Q: What does TM give for Ag2FeVS4 in Amm2 (remark: not the ground state; doubtful: it includes the strain energy of another functional's geometry)?
A: The energy of formation is -0.29 eV per atom.

Q: What does LAK give for Ti3Zn2Si in P4/mmm?
A: The energy of formation is -0.27 eV per atom.

Task: estimate the r²SCAN result for ordered CdS$_{0.6}$Te$_{0.4}$ in I$\bar{4}$m2, No. 119.
Answer: lowest optical phonon at the zone centre (negative if imaginary) 28.14 cm⁻¹, mean lattice thermal conductivity at 300 K 3.618 W/(m K), lattice thermal conductivity across the c axis at 300 K 4.123 W/(m K) and mean lattice thermal conductivity at 300 K with a single isotope of each element 3.679 W/(m K)

Task: estimate the TASK result for BaPdO$_3$ in P6$_3$mc, No. 186.
Answer: calculated band gap 2.03 eV

Q: What does rVV10 give for ZrSn$_2$S$_5$Se in P3m1, No. 156 (under biaxial strain of -0.8% in the (0001) plane) (remark: without LO-TO splitting)?
A: The top optical phonon is 332 cm⁻¹.

Task: estimate the PBEsol result for ordered In$_{0.5}$Al$_{0.25}$Ga$_{0.25}$Se in C2, No. 5.
Answer: energy of formation -0.50 eV per atom

Q: What does MACE-MPA-0 (machine-learned potential) give for ordered In$_{0.125}$Ga$_{0.375}$Al$_{0.5}$P in R3m, No. 160?
A: The elastic constant C44 is 35.21 GPa, the Poisson's ratio (Hill average) is 0.295, the Vickers hardness (empirical estimate) is 6.164 GPa, the longitudinal speed of sound in a polycrystal is 6.536 km/s, the transverse speed of sound in a polycrystal is 3.526 km/s and the elastic Debye temperature is 421.5 K.

Task: estimate the HSE06 result for Gd3InO in P-4m2.
Answer: calculated band gap 0.00 eV

Task: estimate the PBEsol result for SrNi$_2$Si$_2$N in I4/mmm, No. 139 (+1% [100] uniaxial strain) (remark: without LO-TO splitting).
Answer: top optical phonon 944 cm⁻¹

Task: estimate the PBEsol result for ordered Mg$_{0.2}$Zn$_{0.8}$O in R$\bar{3}$m, No. 166.
Answer: mean electron mass 0.22 electron masses

Task: estimate the HSE06 result for In$_5$N$_2$As$_3$ in R3m, No. 160 (at 3 GPa).
Answer: volume 21.9 Å³ per atom

Q: What does PET-OMat-S (machine-learned potential) give for Al$_6$PAs$_2$Sb$_3$ in P3m1, No. 156 (under biaxial strain of +0.75% in the (0001) plane)?
A: The volume is 26.6 Å³ per atom.